Task: estimate the r²SCAN result for a (010)-oriented surface of monoclinic Mg3SeTe2 in Cc (20.0 Å thin film).
Answer: ionization potential 6.03 eV

Task: estimate the HLE16 result for a 2D slab of monoclinic Pd2GeO6 in C2/m (thickness 1 layer).
Answer: ionization potential 10.30 eV

Task: estimate the HISS result for a (010)-oriented surface of monoclinic AgTl2CrCl6 in C2/m (10.3 Å thin film).
Answer: ionization potential 7.95 eV

Task: estimate the DFT-LDA result for a (100)-oriented surface of tetragonal BiSO in I4/mmm (3.9 Å thin film).
Answer: ionization potential 5.46 eV

Q: What does r²SCAN+rVV10 give for a 2D slab of hexagonal InGaSeTe in P63mc (2-layer stack) (remark: doubtful)?
A: The ionization potential is 5.93 eV.

Q: What does r²SCAN+D3(BJ)-ATM give for a (11-20)-oriented surface of rhombohedral KClF2 in R-3m (13.0 Å thin film)?
A: The ionization potential is 6.76 eV.

Task: estimate the BEEF-vdW result for a (100)-oriented surface of tetragonal AcZn2VN4 in I-42m (13.4 Å thin film).
Answer: ionization potential 5.30 eV

Q: What does GGA-PBEsol give for a (11-20)-oriented surface of rhombohedral Cd4ZnS4Se in R3m (4.1 Å thin film)?
A: The ionization potential is 5.93 eV.

Task: estimate the rMS-RPBEl result for a (100)-oriented surface of orthorhombic ordered Mg0.4Zn0.6S in Imm2 (7.7 Å thin film).
Answer: ionization potential 6.17 eV

Task: estimate the WC result for a (100)-oriented surface of orthorhombic beryllium silicon nitride in Pna21 (5.0 Å thin film).
Answer: ionization potential 5.62 eV

Task: estimate the HISS result for a sheet of AcPtI.
Answer: ionization potential 5.13 eV

Task: estimate the r²SCAN+D3(BJ) result for a 2D slab of trigonal Ca2PbI6 in P-31m (thickness 1 layer).
Answer: ionization potential 6.77 eV

Q: What does GGA-PBEsol give for a (010)-oriented surface of monoclinic AuGaS2 in Cc (12.6 Å thin film)?
A: The ionization potential is 5.59 eV.

Task: estimate the r²SCAN+D4 result for a (100)-oriented surface of tetragonal CdZn2O3 in I-4m2 (6.6 Å thin film).
Answer: ionization potential 5.82 eV

Q: What does r²SCAN give for a (100)-oriented surface of tetragonal Sc4Ga2O in I4/mmm (4.2 Å thin film)?
A: The ionization potential is 2.96 eV.

Task: estimate the HSE result for the point defect Te(S) (next to 1 Sb) in a sheet of SbS2 (sublattice concentration 1/20) (remark: doubtful: the cells may differ in a second way, such as a distortion that only some of them made, so their differences needn't come from the stated change).
Answer: ionization potential 5.36 eV

Task: estimate the GGA-PBEsol result for a (11-20)-oriented surface of trigonal In2Al2AsSb3 in P3m1 (11.0 Å thin film).
Answer: ionization potential 4.87 eV

Task: estimate the r²SCAN+D3(BJ) result for a sheet of RhBr3 in C2/m (4 layers).
Answer: ionization potential 6.31 eV

Q: What does SG4 give for a (11-20)-oriented surface of trigonal CdZn2S2Te in P3m1 (8.1 Å thin film)?
A: The ionization potential is 5.39 eV.

Q: What does HSE06+D3 give for a 2D slab of monoclinic indium tribromide in C2/m (3-layer stack)?
A: The ionization potential is 8.13 eV.

Task: estimate the DFT-LDA result for a 2D slab of rhombohedral SbInSeTe2 in R3m (thickness 1 layer) (remark: doubtful).
Answer: ionization potential 4.95 eV

Task: estimate the r²SCAN+D3(BJ) result for a 2D slab of rhombohedral VSe2H in R3m (5-layer stack) (remark: doubtful).
Answer: ionization potential 5.48 eV

Task: estimate the N12 result for a (100)-oriented surface of orthorhombic BeHgZn3Te5 in Imm2 (4.3 Å thin film).
Answer: ionization potential 4.78 eV

Task: estimate the GGA-PBEsol result for a (100)-oriented surface of monoclinic sodium carbodiimide in C2/m (11.8 Å thin film).
Answer: ionization potential 4.12 eV

Task: estimate the HSEsol result for a (11-20)-oriented surface of trigonal CaMg2AsSb in P3m1 (13.5 Å thin film).
Answer: ionization potential 4.69 eV

Task: estimate the optPBE-vdW result for the (100) surface of BaTiO3 in C2/m (12.9 Å film).
Answer: ionization potential 5.21 eV

Task: estimate the HSE result for a (100) slab of Rb2MgHF3 (t_film ≈ 10 Å, surface ∥ parent {100}_tet, K replacing the outermost Rb).
Answer: ionization potential 5.61 eV

Task: estimate the GGA-PBEsol result for the point defect Vac(S) (q = 0) in a sheet of platinum disulphide (36-atom host supercell) (remark: doubtful).
Answer: ionization potential 5.90 eV

Task: estimate the r²SCAN result for the (100) surface of CuZrF6 in C2/m (8.6 Å film).
Answer: ionization potential 7.96 eV

Task: estimate the HSE result for a 2D slab of trigonal cobalt(II) fluorosulfate in P-3 (thickness 1 layer).
Answer: ionization potential 8.21 eV

Task: estimate the HISS result for the (100) surface of KAg2PSe4 in I-42m (6.8 Å film).
Answer: ionization potential 5.62 eV

Task: estimate the GGA-PBEsol result for a 2D slab of BiSbTe3.
Answer: ionization potential 5.10 eV